DFT results

(001)-oriented tetragonal Br5RbSn2 surface (space group #140), terminated by half a layer of Rb over 2 Br, from the bulk band edges / r²SCAN+rVV10 / ionization potential 5.0 eV